r²SCAN run on Ca2Pd6SiP (space group Pmmn, No. 59) finished: theoretical bandgap = 0.00 eV
HSE06 run on C14H10Br2CoN2S2 (space group P2/c, No. 13) finished: theoretical bandgap = 3.90 eV
HSE06 run on K2NiF4-type K2FeF4 finished: theoretical bandgap = 3.58 eV
HSE06 run on C10H6Br4Cl2CuN2 (space group C2/c, No. 15) finished: theoretical bandgap = 2.93 eV
r2SCAN+rVV10 run on RbBaAsSe4 (space group P21/m, No. 11) finished: theoretical bandgap = 1.17 eV
HSE06 run on Y2PdSb2 (space group P63mc) finished: theoretical bandgap = 0.00 eV
r²SCAN run on Ba4Zn4Al (space group P42/n, No. 86) finished: theoretical bandgap = 0.00 eV
HSE06 run on AgRhF5 (space group C2/c, No. 15) finished: theoretical bandgap = 0.98 eV
r²SCAN run on AuZnIn4 (space group P4/mmm) finished: theoretical bandgap = 0.00 eV
HSE06 run on SnGe (space group P63mc) finished: theoretical bandgap = 0.00 eV
r²SCAN run on VFe4Ni15 (space group P4/mmm) finished: theoretical bandgap = 0.00 eV
HSE06 run on CaSnSi4O10 (space group P4/ncc, No. 130) finished: theoretical bandgap = 4.67 eV
HSE06 run on KOCN (space group R3m, No. 160) finished: theoretical bandgap = 5.80 eV
HSE06 run on Ga4SnO7 (space group Pmn21, No. 31) finished: theoretical bandgap = 3.90 eV
r²SCAN run on BiCu2O3 (space group P21/c, No. 14) finished: theoretical bandgap = 0.00 eV
r²SCAN run on Ca3Pt2Al2 (space group Pbcm, No. 57) finished: theoretical bandgap = 0.00 eV
HSE06 run on RbLiUS3 (space group Cmcm, No. 63) finished: theoretical bandgap = 2.71 eV
r²SCAN run on Mg5Pt6Sn (space group Cmmm, No. 65) finished: theoretical bandgap = 0.00 eV
HSE06 run on Ag6SnTe4 (space group Fmm2, No. 42) finished: theoretical bandgap = 0.28 eV
HSE06 run on Fr2GeB4O9 (space group C2, No. 5) finished: theoretical bandgap = 5.81 eV
HSE06 run on LiTlThS3 (space group Cmcm, No. 63) finished: theoretical bandgap = 3.08 eV
HSE06 run on Na2TlOsBr8 (space group P2/m) finished: theoretical bandgap = 1.02 eV
HSE06 run on CdIn2TiO6 (space group R3, No. 146) finished: theoretical bandgap = 3.58 eV
r²SCAN run on Nb3Ir4Ga (space group P4/mmm) finished: theoretical bandgap = 0.00 eV